{"compound": "hafnium oxide (HfO2)", "space_group": "#29", "system": "silicon–tantalum defect pair (Si_Hf–Ta_Hf), most stable geometry for each charge state", "method": "DD-r²SCAN", "remark": "not checked against measurements", "lowest principal elastic dipole moment at charge -1 and E_F = E_v (positive sign: defect expands the lattice) [eV]": -4.7, "intermediate principal value of the elastic dipole tensor (positive = expansive) for charge state -1, Fermi level at the VBM [eV]": 7.6, "highest elastic dipole principal value for the defect with charge -1, Fermi level at the top of the valence band (expansion positive) [eV]": 9.0}
{"compound": "C-type scandium oxide", "system": "nitrogen at the oxygen position, overall spin moment 1 μB when the defect charge is +4, 2 μB when it is +3, metastable arrangement when it is +3", "method": "DD-r²SCAN", "remark": "it has rearranged away from the named sites; one charge is never the lowest (negative U); from an extrapolated curve; such barriers missed their lab check, and real ones can be far lower", "classical electron trapping barrier from configuration-coordinate potential energy curves, defect charge +4 before capture [eV]": 0.74}
{"compound": "InGaZnO4 (R3m) with Sr on 6.25% of the Zn sites (7.7×10²⁰ cm⁻³)", "system": "crystal with Ga and Zn in separate layers, periodic array of neutral dopants, at the undoped r2SCAN lattice, site symmetry m, no spin-orbit coupling", "method": "LAK on r²SCAN geometries", "remark": "not checked against measurements", "number of free carriers per dopant atom in the host bands": 0.00}
{"compound": "wurtzite GaN alloyed with Mg and Sn at 12.5% and 12.5% of the cation sites, respectively", "system": "fully relaxed, single Ga36Mg6Sn6N48 SQS", "method": "r²SCAN+rVV10", "mass density ρ [g/cm³]": 5.862, "effective frequency of polar phonons polarised perpendicular to c [cm⁻¹]": 530, "effective polar-mode frequency along the c-axis [cm⁻¹]": 500}
{"compound": "zirconium disilicide (ZrSi2)", "space_group": "#63", "system": "tin at the silicon position, lowest-energy inequivalent site", "method": "RPBE on r²SCAN geometries", "remark": "not checked against measurements", "defect formation energy of dissolved Sn, chemical potentials fixed by bulk Sn and bulk Si [eV]": 0.69}
{"compound": "Al3Ru2", "space_group": "#139", "system": "vacancy-assisted molybdenum migration, Al-site substitutional–vacancy pair, vacancy also on the Al site", "method": "optB86b-vdW on r²SCAN geometries", "remark": "not checked against measurements", "binding energy of the solute–vacancy pair (positive values mean binding) [eV]": 0.22}
{"compound": "reaction Mo(CH2CHCH2)Cp(CO)2(g) + 23/3 O3(g) → Mo(s) + 10 CO2(g) + 5 H2O(g)", "method": "r²SCAN+rVV10//rev-vdW-DF2", "remark": "this method missed its lab check, putting depositions too far uphill", "electronic contribution to the reaction energy [eV]": -61.83, "Gibbs free energy change at 200 °C for gaseous reactants and products each at 1 bar [eV]": -65.50, "Gibbs free energy change at 300 °C for gaseous reactants and products each at 1 bar [eV]": -66.35, "Gibbs free energy change at 400 °C for gaseous reactants and products each at 1 bar [eV]": -67.18}
{"compound": "diamond-cubic germanium", "system": "substitutional yttrium atom, at the measured lattice, charge 0, spin 1/2, about C3v symmetry, nucleus: Ge with 4 Ge at 2.43 to 2.61 Å and 1 Y at 2.92 Å, 5.68 Å from the atom with the most spin, mean of 3 alike", "method": "HSE06", "remark": "this charge is never the stable one; probably depends on the cell's size; sensitive to the k-mesh; the isotropic part lacks core polarization", "principal HFCC A(⁷³Ge), smallest in magnitude [MHz]": -4.53, "⁷³Ge principal hyperfine coupling constant of intermediate magnitude [MHz]": -4.69, "largest-magnitude principal value of the ⁷³Ge hyperfine tensor [MHz]": -10.3}
{"compound": "β-ZrF4 (100) surface", "system": "ligand transfer F* + SiBr4 → Br* + SiFBr3, which hands Br to a top Zr atom (originally bonded to 6 F), periodic surface cell, 1.54 nm² in area", "method": "RPBE//r²SCAN+rVV10", "remark": "r2SCAN+rVV10 missed its lab check on barriers", "energy barrier from the adsorbed state [eV]": 1.17, "relative energy of the transition state, with the separated reactants as zero [eV]": 1.88, "reverse reaction barrier with the products still adsorbed [eV]": 1.16, "highest overall barrier between any state and a later state, with the desorption step counted [eV]": 1.88}
{"compound": "Al(C2H5)(dmap) adsorbed on Al/Cu-terminated η2-CuAl(001) (axes b < c < a)", "system": "dmap: 1-dimethylamino-2-propoxide", "method": "rev-vdW-DF2", "adsorption-induced work function change at a coverage of one adsorbate per 1.48 nm² [eV]": -1.21, "harmonic ν_max of the adsorbate [cm⁻¹]": 3053}
{"compound": "magnesium oxide (MgO)", "space_group": "#225", "system": "lithium–nitrogen defect pair (Li_Mg–N_O), charge +3, spin 1/2, about Cs symmetry, nucleus: N with 2 O at 1.36 Å, 1 Li at 1.86 Å and 3 Mg at 2.34 to 2.46 Å, part of the defect and with the most spin", "method": "PBEsol on HSE06 geometries", "a_iso(¹⁴N) [MHz]": 21.4, "axial part b of the ¹⁴N hyperfine interaction (A∥ = a_iso + 2b) [MHz]": 33.4, "¹⁴N quadrupole coupling constant e²qQ/h [MHz]": 4.91, "∫(ρ↑ − ρ↓) dV over the atom's Voronoi cell [electrons]": 0.524}
{"compound": "zinc-blende GaAs", "space_group": "F-43m", "system": "Ga on As's site next to N on As's site, charge 0, spin 1, about Cs symmetry, nucleus: Ga with 3 As at 2.46 to 2.47 Å and 1 Ga at 2.48 Å, 2.48 Å from the atom with the most spin", "method": "PBEsol on HSE06 geometries", "remark": "the ground state is unsure", "∫(ρ↑ − ρ↓) dV over the atom's Voronoi cell [electrons]": 0.073}